Computed values

[PBEsol] wurtzite Ga₀.₇₅Sc₀.₂₅N alloyed with Gd at 8.33% of the cation sites, 0 GPa, Ga₃₂Sc₁₂Gd₄N₄₈ quasirandom supercell, single configuration (remark: not checked against measurements): thickness coupling coefficient kt² = 11.2 %
[r2SCAN] silicon, Hᵢ-Hᵢ complex, charge 0, nearly D2d symmetry, local vibrational mode: the 3rd highest of 4, mainly a rattling of the whole H2 molecule: fractional contribution to the mode's kinetic energy from the defect's other hydrogen atom = 0.53, KE(H)/KE(mode) for one of the defect's two H atoms = 0.44, angle between ⟨100⟩ and the displacement of the other of the two H atoms in the defect = 20 °
[HSE06 ΔSCF on r2SCAN geometries] a-InGaZnO (In:Ga:Zn = 2:1:1), O atom (neighbours Zn at 1.90 Å (which has 4 O), Zn at 1.96 Å (4 O), In at 2.15 Å (5 O), In at 2.51 Å (6 O); 2.7 Å from the defect) at an O vacancy holding one H (charge +1; as H on metal; the missing O was bonded to 3 In and 1 Zn; nearest metals In at 1.9 Å, In at 2.5 Å, Zn at 2.6 Å, In at 2.7 Å and In at 3.3 Å) (remark: not checked against measurements; a learned potential made the glass; includes a lasting rearrangement of the glass; without the cell's charged background, about 0.2 eV higher per unit of positive charge): EB(O 1s) − ⟨EB(O 1s, defect-free film)⟩ = 0.08 eV
[HSE06 on r2SCAN+rVV10 geometries] Al-doped monoclinic ZrO₂ (P21/c) with Al on 6.25% of cation sites and charge-compensating vacancies on 1.56% of O sites, in-plane lattice fixed to the polar phase's (001) plane at -3% biaxial strain, most stable orientation of this phase, one Zr₃₀Al₂O₆₃ special quasirandom structure (remark: not checked against measurements): E_HOMO − E_HOMO(polar Pca2_1 film), anion-aligned = -0.06 eV, CBM relative to the polar Pca21 film's CBM, anion-aligned = -0.15 eV
[r2SCAN+rVV10] Sc-substituted polar orthorhombic HfO₂ with Sc on 12.5% of cation sites and 3.12% of the O sites vacant to compensate it, cell relaxed to zero stress, single Hf₂₈Sc₄O₆₂ SQS, all units switched together via the tetragonal structure (remark: this method missed its lab check; real films switch at far lower fields): Ec (intrinsic, max. path slope, forward) = 13.9 MV/cm, intrinsic coercive field from the maximum slope of the switching path, backward = 9.3 MV/cm
[r2SCAN+rVV10] hydrogenated amorphous silicon carbonitride (a-SiCN:H, 39 at.% H, Si₃₆N₂₂C₂₈H₅₄ cell), reaction Si-N + HBr → Si-Br + H-N of one molecule with one Si-N bond, at one 1.79 Å bond picked for a low product, with the attacked Si bonded to 4 N, and the leaving N to 3 Si at angles of 112° and 127° to the bond, before the molecule comes (remark: the glass is a bond-switching model): net charge on the attacked Si by Bader partitioning = 3.08 e, QTAIM charge of the leaving N atom = -2.32 e
[r2SCAN-D4//rev-vdW-DF2] solid W(C4H6F3O)4O (C4H6F3O has SMILES CC(C)([O-])C(F)(F)F), molecular crystal, space group C2/c, 2 formula units per primitive cell (remark: the same calculation in rev-vdW-DF2 missed its lab check on differences between like compounds): energy of sublimation in the static-lattice approximation = 115.4 kJ mol⁻¹, heat of sublimation at 298 K = 111.3 kJ mol⁻¹, van der Waals (D4) contribution to the static-lattice sublimation energy = 73.5 kJ mol⁻¹
[optB88-vdW//r2SCAN+rVV10] Ru (0001), bare, reaction Ru(chd)(CO)3 → C9H7O3Ru* + H* (by C-H scission; Ru(chd)(CO)3 = tricarbonyl(1,3-cyclohexadiene)ruthenium) at a full inhibitor layer of butylphosphonic acid (bound by BuPO3H2 → PC4H10O3* + ½ H2; 5.7 per nm²), 1.57 nm² supercell (remark: not checked against measurements; a surface atom is drawn up, over an unknown barrier; from a constrained structure, not a true saddle; the reference layer relaxed to a lower form): ETS − E(separated reactants) = 5.85 eV, Ea from the adsorbed state = 6.49 eV, change in transition-state energy due to the inhibitor (inhibited − uninhibited, most favorable site on each) = 7.99 eV
[r2SCAN] amorphous InGaZnO₄ cooled from the melt at 270 K/ps, O atom (bonded to 2 In and 1 Ga; 3.78 Å from the defect) at an O vacancy holding one H (charge +1; as H on metal; the missing O was bonded to 2 In and 1 Ga; nearest metals Ga at 1.9 Å, In at 2.1 Å, In at 2.5 Å, Ga at 3.5 Å and In at 3.5 Å) (remark: such values missed their lab check; a learned potential made the glass; the sign means little, as η is near 1): ¹⁷O C_Q = 4.58 MHz, EFG asymmetry parameter η = 0.95
[ωB97M-V//r2SCAN+rVV10] SiOCH, modeled as methylated amorphous SiO₂ with 2.8 Si-CH₃ and 1.4 OH per nm², reaction O-H* + HfCp(NMe2)3 → O-Hf(C5H5)(NMe2)2* + HNMe2 (HfCp(NMe2)3 = (cyclopentadienyl)tris(dimethylamido)hafnium), 1.45 nm² supercell (remark: not checked against measurements; one patch of a glass that a learned potential made; the slab may have a lower form): ΔE_rxn (separated reactants → adsorbed products) = -2.30 eV, overall reaction energy, separated reactants to separated products = -1.61 eV, energy required to desorb the gaseous product = 0.70 eV
[CCSD(T)//ωB97X-D3(BJ)] gas-phase dissociative electron attachment e⁻ + PMe2(SMe) → PMe(SMe)⁻ + CH3 (remark: not checked against measurements): Eth (thermochemical, 0 K) = 1.75 eV
[ωB97M-V with measured sublimation enthalpies] reaction MoH2Cp2(g) + 20/3 O3(g) → Mo(s) + 10 CO2(g) + 6 H2(g) (remark: this method missed its lab check): reaction enthalpy at 298 K = -55.42 eV
[r2SCAN] rock-salt Al₀.₆₇Sc₀.₃₃N co-doped with 8.33 at.% Mg and 8.33 at.% Hf (cation basis), 0 GPa, Al₂₄Sc₁₆Hf₄Mg₄N₄₈ quasirandom supercell, single configuration (remark: not checked against measurements): a-axis lattice parameter = 4.291 Å
[r2SCAN+rVV10] free-standing monolayer phosphorene with an K adatom (remark: depends on the cell's size; a carrier spreads over the cell; such values missed their lab check): (+1/0) defect level above the top of the valence band = 0.59 eV, donor ionization energy (+1/0) = 0.45 eV, CTL (+1/0) w.r.t. vacuum = -4.61 eV
[r2SCAN+rVV10] Al in place of Hf at the 180° domain wall on (110) in polar orthorhombic (Pca21) Hf0.5Zr0.5O2, with the tetragonal pattern reversed and the polar layers in register, cations ordered in planes that alternate along c, charge -1, defect at (0.5, 0.5, 0) of the non-polar parent's cell, one defect per 74 Å² of wall: minimum Al bond length at the lowest-energy domain-wall site = 1.88 Å, net Bader charge of Al at its preferred position at the wall = 2.59 e, shortest bond distance around Al in the more stable domain = 1.90 Å, Bader partial charge of the aluminum atom in its preferred domain = 2.59 e
[r2SCAN] a-InGaZnO (In:Ga:Zn = 3:1:1), In atom (bonded to 6 O; 3.44 Å from the defect) at an O vacancy (charge +2; the missing O was bonded to 2 In and 1 Ga; nearest metals Ga at 1.9 Å, In at 2.2 Å, In at 2.2 Å, In at 3.4 Å and In at 3.8 Å) (remark: not checked against measurements; a learned potential made the glass; includes a lasting rearrangement of the glass; without the cell's charged background, about 0.2 eV higher per unit of positive charge; with the core hole its sign may differ): In 1s binding energy shift in the initial-state approximation, relative to the In mean in the pristine film = 0.22 eV, initial-state ΔBE(In 1s) vs. the same atom without the defect = 0.30 eV